formula  system  method  remark  result
Si–N bond scission by N(CH3)4⁺/OH⁻ in water for the Si(NH2)3-NHSiH3 cluster model of silicon nitride  associative mechanism, 3 additional explicit waters, preformed etchant complex at 1 mol/L  PBE0-D3(BJ)/SMD//B3LYP-D4  this method missed its lab check; in ωB97M-V/SMD it lies below a neighboring minimum, so is no barrier from that side  ΔG‡ for H transfer via TS3 measured from the separated reactants at 25 °C 59.8 kJ mol⁻¹; free energy of the H-transfer transition state TS4 relative to the isolated reactants at 25 °C 56.9 kJ mol⁻¹
OH⁻-mediated Si–N bond breaking in the Si(NHSiH3)3-NH2 cluster model of silicon nitride in water  1 M etchant, 3 more waters treated explicitly, associative channel  LC-ωPBE-D3(BJ)/SMD//B3LYP-D4  this method missed its lab check; in ωB97M-V/SMD it lies below a neighboring minimum, so is no barrier from that side  free energy of the third transition state (Si-N bond breaking with hydrogen transfer) with respect to the isolated reactants at 25 °C 16.6 kJ mol⁻¹
breaking of the Y-O bond by aqueous F⁻ in yttrium silicate modeled as the cluster Y(OH)2(H2O)-OSi(OH)3  with 3 extra explicit water molecules and 1 M etchant, route where the new group first attaches to the metal  r2SCAN-D4/SMD//B3LYP-D4  this method missed its lab check; in ωB97M-V/SMD it lies below a neighboring minimum, so is no barrier from that side; the vibrations don't confirm a saddle; includes the metal's uptake of water; the metal may hold too few waters; forms with a further bridge, which can be much lower, were left out  free energy at 25 °C of the third activated complex (cleavage of the Y-O bond) with the separated reactants taken as zero -29.1 kJ mol⁻¹
aqueous Zr(OH)2F-OZr(OH)3 + HF + H3O⁺ reaction (Zr–O cleavage, ZrO2 cluster model)  extra explicit H2O: 3, etchant: 1 mol/L, preassociated, pathway: metal binds incoming ligand first  ωB97M-V/C-PCM//B3LYP-D4  this method missed its lab check; in ωB97M-V/SMD it lies below a neighboring minimum, so is no barrier from that side; includes the metal's uptake of water; the metal may hold too few waters; forms with a further bridge, which can be much lower, were left out  G(TS3, 2 H transfers) − ΣG(isolated reactants) at 25 °C -163.4 kJ mol⁻¹